First-principles data

| Formula | Space group | Case | Method | Remark | Result |
|---|---|---|---|---|---|
| electron-induced dipolar dissociation of gaseous SnCl(NH2)2 into SnCl(NH2)⁺ and NH2⁻ | - | - | B2GP-PLYP-D3(BJ)//ωB97X-D3(BJ) | not checked against measurements | thermochemical threshold energy at 0 K 9.47 eV |
| atomic H adsorbed on Ru(0001) precovered with 1.9 PhEt per nm² | - | 1.59 nm² cell, PhEt: ethylbenzene | RPBE//rev-vdW-DF2 | the same calculation in rev-vdW-DF2 missed its lab check on clean surfaces; the clean surface's cell may differ in width | change in adsorption energy from the clean surface (positive if weaker) -0.07 eV |
| t-HfO2:Er (P42/nmc) with 6.25% Er on the cation sublattice and 1.56% charge-compensating V_O on the O sublattice | - | clamped to the polar phase's (001) plane at 0% biaxial strain, in its own lowest orientation, one quasi-random Hf30Er2O63 cell | LDA | not checked against measurements; the tetragonal cell is distorted, and is tetragonal only on average | shortest edge of the pseudocubic cell 4.991 Å; middle edge of the pseudocubic cell 5.030 Å; longest edge of the pseudocubic cell 5.193 Å |
| SiCl4 on unpassivated AlN(10-10) | - | coverage 1.08 per nm², intact | ωB97M-V//r²SCAN+rVV10 | not checked against measurements; at best metastable, as a reacted form is lower in r2SCAN+rVV10 | adsorption energy (negative if bound) -0.84 eV |
| dried a-SiO2 with strained, exposed Si atoms and 1.4 free OH groups per nm² | - | N atom (bonded to 3 C; one of 2 alike) of intact adsorbed 1,3-dimethylimidazol-2-ylidene, coverage 0.69 per nm² | PBEsol ΔSCF on r²SCAN+rVV10 geometries | not checked against measurements; one small patch, and a learned potential made the glass; the surface is metastable, as it has a lower form | core-level N 1s binding-energy shift (relative to N bonded to 3 C in gaseous IMe) 1.56 eV |
| La3InC | Pm-3m | r2SCAN structure | r²SCAN + Boltzmann transport with a constant relaxation time | this method missed its lab check on Hall coefficients for a constant mean free path | ordinary weak-field Hall coefficient at 295 K (negative if electron-like) 14.7 ×10⁻¹⁰ m³/C |
| the aqueous conversion of [Y(HO2)(H2O)6]²⁺ (distorted dodecahedral, singlet, ligand bound by 1 O and 1 OH, protonated at coordinated O) to [Y(HO2)(H2O)8]²⁺ (capped square antiprismatic, singlet, ligand bound by 1 O, protonated at O) | - | balanced by liquid water; ligand, in any protonation state: peroxide | PBE0-D3(BJ)/SMD//B3LYP-D4 with no outer waters | not checked against measurements | standard Gibbs energy change at 25 °C 43.5 kJ/mol |
| unsupported 6-cation-layer (001) slab cleaved from ferroelectric o-Hf0.5Zr0.5O2 (Pca21) | - | polar axis c, Hf and Zr in alternate planes, 1×2 cell, with 2 × (OH⁻ added on the positive face and H⁺ added on the negative face), doped with 1 La for Hf and 1 interstitial H per 53 Å² cell, dopants in the outermost cation layer at the polarization's positive face | r²SCAN+rVV10 | this method missed its lab check; includes a lasting rearrangement of the host with the dopants in the middle | segregation energy from the film's middle (negative if favorable) -1.992 eV per La |